Compound  Space group  System  Theory  Remark  Result
AlIn3Sb2As2  R3m  biaxially strained by -2.4% in the (0001) plane  BEEF-vdW  -  mean atomic volume 30.8 Å³/atom
hafnium molybdenum nitride HfMo2N2  Immm  -  MS-B86bl  -  mean atomic volume 11.9 Å³/atom
MgCdZnSe3  Imm2  -  DFT-PBEsol  doubtful  ε(0) 9.5
Al8PAs3Sb4  R3m  -  DFT-HSE06  -  calculated bandgap energy 1.08 eV
BaCdS2O8  R-3  -  DFT-r2SCAN  -  formation energy -1.99 eV/atom
barium silver bismuth sulfide Ba2Ag5BiS6  C2/m  -  DFT-PBEsol  -  formation energy -0.76 eV/atom
indium aluminum oxide In6Al2O  Fm-3m  at the lattice parameters of Sc6Al2O  vdW-DF-cx  doubtful  density of states N(E) averaged over approximately EF ± 0.2 eV 0.415 states/eV per atom
yttrium silver zirconium telluride Y3Ag3ZrTe8  R-3m  -  DFT (LDA)  doubtful: it includes the strain energy of another functional's geometry  formation energy -0.81 eV/atom